At the r2SCAN+rVV10//rev-vdW-DF2 level, the reaction CH2OH* → CH2* + OH* on Al/Cu-terminated θ-CuAl2(101) (remark: the same calculation in rev-vdW-DF2 missed its lab check) shows a forward barrier E_a,fwd, referenced to the adsorbed reactant of 0.61 eV.
At the PBEsol on HSE06 geometries level, W on In's site next to a vacancy of Zn in InGaZnO4 (space group P2/m) (Ga and Zn ordered in rows, charge 0, spin 1/2, on the In site with 6 O at a mean 2.19 Å, about C1 symmetry) (remark: sensitive to the k-mesh) shows a spin population summed over all Ga atoms of 0.03 electrons, a spin population summed over all In atoms of 0.07 electrons, a spin population summed over all O atoms of 0.27 electrons, a spin population summed over all W atoms of 0.60 electrons and a spin population summed over all Zn atoms of 0.03 electrons.
According to r2SCAN+rVV10, the reaction OH* + H2O2 → OOH* + H2O (surface group's replacement) on hydroxyl-terminated β-Ga2O3(010), 5.8 terminal OH and 5.8 bridging OH per nm² (1.37 nm² slab cell) has a transition-state interatomic distance of the H–O bond made in the reaction of 1.18 Å, a transition-state interatomic distance of the Ga–O bond made in the reaction of 2.14 Å, a TS bond length of the O–H bond that is cleaved of 1.28 Å, a TS bond length of the Ga–O bond that is cleaved of 2.02 Å and a lower bound on ν‡ (imaginary mode, absolute value) of 725 cm-1.
At the PBEsol ΔSCF on r2SCAN+rVV10 geometries level, a C atom (in C2H5; bonded to 2 H and C, and to In of the surface) of the adsorbed product of the step ZnEt2 → ZnEt* + Et* on bare InP (110) substrate (surface coverage 0.68 nm⁻²) (remark: its lab check passed, but had no case like this; the product may have lower forms) shows a C 1s BE (vs. E_vac of the adsorbate-free surface, one-point calibration to experiment) of 288.23 eV.
At the optB88-vdW//rev-vdW-DF2 level, the reaction Ru(CH3)Cp(CO)2* → Ru(CH2)Cp(CO)2* + H* on Ru(0001) precovered with 10.1 O per nm² (simulation cell of 1.59 nm² in the surface plane) (remark: the same calculation in rev-vdW-DF2 missed its lab check on clean surfaces' barriers; the clean surface was searched harder than the layer; it binds differently on the clean surface) shows a change in apparent activation energy relative to the clean surface, both measured from the gas phase of 2.41 eV.
According to transition-state theory on RPBE//r2SCAN+rVV10, the ligand transfer F* + HI → I* + HF, which hands I to a top Al atom (originally bonded to 6 F) on 6-fold site of α-AlF3(01-12) (lateral cell area of 1.92 nm²) (remark: r2SCAN+rVV10 missed its lab check on barriers; a higher saddle may lie on the way; the barrier may be largely the molecule's release from another site) has a log10 r (r in s⁻¹ per free site) from the gas phase at 1 Torr, 150 °C of -6.3, a log10 r (r in s⁻¹ per free site) from the gas phase at 1 Torr, 250 °C of -4.5 and a log10 r (r in s⁻¹ per free site) from the gas phase at 1 Torr, 350 °C of -3.3.
According to PBE0-D3(BJ)/SMD//B3LYP-D4, the aqueous cleavage of the Si-O bond of SiF3-OSi(OH)3 (a cluster model of SiO2) by water (helped by F⁻) (3 further explicit waters, etchant at 1 mol/L, associative path) (remark: this method missed its lab check) has a Gibbs free energy change from the separated reactants to the product complex at 25 °C of -21.0 kJ/mol.
According to TASK, an As vacancy with added NH near the interface of Al2O3 on As-terminated In0.5Ga0.5As(001) (1.1 Å into the In0.5Ga0.5As from interface 1, the upper As-terminated (001) face of In0.5Ga0.5As against Al2O3) (remark: one site in one model; shallow levels aren't counted) has a stable charge state across the In0.5Ga0.5As band gap of 1 e.
At the RPBE//rev-vdW-DF2 level, the reaction WH2Cp2(g) + 20 N2O(g) → W(s) + 10 CO2(g) + 6 H2(g) + 20 N2(g) (remark: this method missed its lab check, putting depositions too far uphill) shows an electronic contribution to the reaction energy of -48.42 eV, a reaction Gibbs energy at 200 °C with all gaseous species at partial pressures of 1 bar of -60.26 eV, a reaction Gibbs energy at 300 °C with all gaseous species at partial pressures of 1 bar of -62.36 eV and a reaction Gibbs energy at 400 °C with all gaseous species at partial pressures of 1 bar of -64.51 eV.
At the r2SCAN on r2SCAN+rVV10 geometries level, a surface Cu atom (bonded to 2 O, and to Cl of the adsorbate; level with the adsorbate-free surface's top heavy atom) beside reacted Si2Cl6 (split into Cl4Si2 (on Cu and O) and 2 × Cl (on Cu)) on bare Cu2O(111) (coverage 0.81 per nm²) (remark: another termination may be more stable; the surface is metastable, as it has a lower form; other products may be lower) shows a ground-state QTAIM charge of Cu of 0.65 e.
At the LAK on r2SCAN geometries level, a Zn atom (bonded to 4 O; to 5 O without the defect; 2.46 Å from the defect) at an O vacancy holding one H (charge +1; as H on metal; the missing O was bonded to 2 Ga and 2 Zn; nearest metals Ga at 1.8 Å, Ga at 1.9 Å, Zn at 2.5 Å, Zn at 2.7 Å and Zn at 3.3 Å) in amorphous In-Ga-Zn-O (In:Ga:Zn = 1:1:4) (remark: such values missed their lab check; a learned potential made the glass; includes a lasting rearrangement of the glass) shows a ⁶⁷Zn quadrupolar coupling constant C_Q of -13.3 MHz.
At the r²SCAN level, a Zn atom (bonded to 4 O; 3.54 Å from the defect) at interstitial H (charge -1; as a hydroxyl; nearest metals Ga at 2.5 Å, Zn at 2.6 Å, Zn at 2.7 Å, Zn at 2.8 Å and Ga at 2.8 Å) in amorphous Ga-Zn-O with Ga:Zn = 1:2 (remark: such values missed their lab check; a learned potential made the glass; metals trap two of the electrons, and in HSE06 such forms are almost never as stable as charge +1; the sign means little, as η is near 1) shows a ⁶⁷Zn quadrupolar coupling constant C_Q of -18.3 MHz and an EFG asymmetry parameter η of 0.96.